Cs2GaBrF4 (P4/mmm) by r2SCAN+rVV10 => magnetic moment 0.00 μ_B/atom